DFT results

amorphous SiO2 with 4.1 OH per nm², reaction O-H* + SiMe2(C2H4CF3)(NMe2) → O-SiMe2(C2H4CF3)* + HNMe2 (SiMe2(C2H4CF3)(NMe2) = (dimethylamino)dimethyl(3,3,3-trifluoropropyl)silane), 1.45 nm² cell by r2SCAN+rVV10 (remark: one patch of a glass that a learned potential made; the slab has a lower form) → length of the new Si-O bond in the product 1.68 Å
amorphous Si3N4 with 4.3 NH2 and 4.3 NH per nm², etch step (*N)2(*NH)Si(NH2) + H2O(g) → (*N)(*NH)Si(NH2)(OH) + *NH (H2O breaking the Si-N back bond (to *N)), at the Si that starts bonded to N at 1.71, N at 1.71, N at 1.81 and N at 1.85 Å, whose 1.85 Å bond breaks, 1.16 nm² cell by r2SCAN+rVV10 (remark: its edge-sharing tetrahedra may be unusually reactive; one patch of a glass that a learned potential made; one site of one small amorphous model; the surface is metastable, as it has a lower form) → length of the new Si-O bond in the product 1.63 Å, length of the new N-H bond in the product 1.02 Å
Si(100)-(2×1), with one OH and one H on each dimer, and every OH on the same side of the row, reaction O-H* + SiH(NMe2)3 → O-SiH(NMe2)2* + HNMe2 (first ligand exchange), 1.18 nm² cell by r2SCAN+rVV10 → length of the new Si-O bond in the product 1.63 Å
Si₀.₅Ge₀.₅(100)-(2×1):H (one H per dimer atom), etch step (*Ge)(*GeH)(*Si)Si(OH) + H2O(g) → (*Ge)(*GeH)Si(OH)2 + *SiH (H2O breaking the Si-Si back bond), Si site with initial bond lengths Si–O 1.66 Å, Si–Si 2.36 Å, Si–Ge 2.40 and 2.47 Å, cleavage of the 2.36 Å bond, 1.22 nm² surface cell by r2SCAN+rVV10 (remark: one random arrangement of the alloy) → length of the new Si-O bond in the product 1.65 Å, length of the new Si-H bond in the product 1.49 Å
monoclinic HfO₂(-111) with hydroxyl coverages of 2.3 OH/nm² (terminal) and 2.3 OH/nm² (bridging), reaction O-H* + SiPh(OMe)3 → O-SiPh(OMe)2* + MeOH (first ligand exchange), 1.31 nm² slab cell by r2SCAN+rVV10 → length of the new Si-O bond in the product 1.80 Å
hydroxyl-terminated α-Al₂O₃(0001), 15.3 bridging OH per nm², reaction O-H* + SiH4 → O-SiH3* + H2 (first ligand exchange), 1.37 nm² slab cell by r2SCAN+rVV10 → length of the new Si-O bond in the product 1.69 Å